First-principles data

We ran PBEsol on Rb$_2$Ag$_2$SnSe$_4$ in C222, orthorhombic and found that its CBM effective mass is 0.18 m0.
We ran r2SCAN on BaAg$_2$Ge$_2$ in I4/mmm, tetragonal (uniaxial [100] strain of +0.8%) and found that its D(E) averaged from about 0.2 eV below to about 0.2 eV above E$_F$ is 0.356 states/eV per atom, its strain-induced change in total energy is 0.335 meV per atom and its uniaxial stress (tension positive) is 0.673 GPa.
When HfSn$_4$Se$_{10}$ in P$\bar{3}$m1, trigonal (uniaxial [1$\bar{1}$00] strain of -3%) is calculated with r2SCAN+D3(BJ), the calculated lowest direct bandgap is 1.171 eV.
We ran SCAN+rVV10 on GaAlSe$_2$ in I4/mcm, tetragonal ((001) biaxial strain, ε$_∥$ = +1.5%, ε$_⊥$ = 0) and found that its calculated band gap E$_g$ is 0.29 eV.
When NaLiNb2S4 in P-3m1 is calculated with PBEsol, the static dielectric constant ε$_0$ is 13.6.
When TiAl$_3$N$_4$ in Pm$\bar{3}$m, cubic (same cell size and shape as Al$_3$InN$_4$) is calculated with WC, the D(E) averaged from about 0.2 eV below to about 0.2 eV above E$_F$ is 0.206 states/eV per atom and the highest spin moment of any atom is 0.048 μB.
When Ca$_2$Ir$_4$InGe$_3$ in P$\bar{4}$m2, tetragonal is calculated with OFR2 (remark: doubtful: it includes the strain energy of another functional's geometry), the ΔH$_f$ is -0.58 eV atom⁻¹.
We ran PBEsol+SOC on Ni$_5$Co$_2$Sn in I4/mmm, tetragonal and found that its net magnetization is 0.62 μB per atom.
When Ni$_2$GeSi in Pmc2$_1$, orthorhombic (uniaxial [100] strain of +0.8%) is calculated with r2SCAN, the calculated band gap E$_g$ is 0.00 eV.
We ran HISS on MgZnPt$_6$ in Fm$\bar{3}$m, cubic ((111) biaxial strain, ε$_∥$ = -2.4%, ε$_⊥$ = 0) and found that its calculated band gap E$_g$ is 0.00 eV.
We ran rMS-RPBEl on BaAu$_2$Al$_2$ in P4/nmm, tetragonal (at 0.5 GPa) and found that its D(E) averaged from about 0.2 eV below to about 0.2 eV above E$_F$ is 0.592 states/eV per atom.
When TaNb$_2$MoW$_{12}$ in Fmmm, orthorhombic (at 8 GPa) is calculated with HSE06, the D(E) averaged from about 0.4 eV below to about 0.4 eV above E$_F$ is 0.326 states/eV per atom.
We ran GW (G0W0 from HSE06) on InSc2Al4N7 in R3m and found that its calculated lowest direct bandgap is 3.019 eV.
When TiSn$_2$O$_6$ in P$\bar{3}$1m, trigonal is calculated with RPA@r2SCAN, the ΔH$_f$ is -2.20 eV atom⁻¹.
We ran LDA (VWN) on PtLi7 in Fm-3m (+3% biaxial strain in the (001) plane) (remark: doubtful: the k-mesh, or the interpolation on it, may be too coarse) and found that its D(E) averaged from about 0.2 eV below to about 0.2 eV above E$_F$ is 0.372 states/eV per atom.
We ran r2SCAN+D3(BJ) on C$_{10}$H$_8$Br$_2$Cl$_2$N$_2$Pd in P$\bar{1}$, triclinic (at 2 GPa) and found that its lowest zone-center optical phonon frequency (negative if imaginary) is 46.63 cm-1.
We ran r2SCAN on PbSiGe$_6$ in I$\bar{4}$, tetragonal (-2.25% equibiaxial strain in (110)) and found that its D(E) averaged from about 0.2 eV below to about 0.2 eV above E$_F$ is 0.013 states/eV per atom, its strain-induced change in total energy is 12.46 meV per atom and its average in-plane normal stress (+ tensile, − compressive) is -3.559 GPa.
We ran HSE06 on GeSi$_5$ in P2/c, monoclinic (+2% equibiaxial strain in (001)) and found that its maximum distance from Ge to its first-shell neighbors is 2.421 Å and its strain component in the direction normal to (001) is -1.474 %.
We ran HSE06 on La2RhIn4Ge2 in I4/mmm (remark: doubtful: it includes the strain energy of another functional's geometry) and found that its ΔH$_f$ is -0.70 eV atom⁻¹.
We ran r2SCAN on W$_5$Mo$_4$Fe in P4/mmm, tetragonal and found that its net magnetization is 0.24 μB per atom.
When Sr$_2$Ni$_3$Ag$_4$ in Fmmm, orthorhombic is calculated with r2SCAN (remark: doubtful: it includes the strain energy of another functional's geometry), the ΔH$_f$ is -0.02 eV atom⁻¹.
In the lab, unstrained Cr3Si (A15, Pm-3n) shows a band gap of 0 eV (metallic, no gap). When A15 Cr$_3$Si ((001) biaxial strain, ε$_∥$ = +3%, ε$_⊥$ = 0) is calculated with WC, the calculated band gap E$_g$ is 0.00 eV.
When Tl$_2$PbBr$_4$ in C2/m, monoclinic is calculated with vdW-DF3-opt2 (remark: doubtful: it includes the strain energy of another functional's geometry), the ΔH$_f$ is -1.08 eV atom⁻¹.
When CoNi$_2$Ge in P4/mmm, tetragonal is calculated with WC, the D(E) averaged from about 0.2 eV below to about 0.2 eV above E$_F$ is 0.894 states/eV per atom, the avg. Fermi velocity v$_F$ is 1.643 10⁵ m/s, the DOS spin polarization near E$_F$ is -41.35 % and the highest spin moment of any atom is 0.611 μB.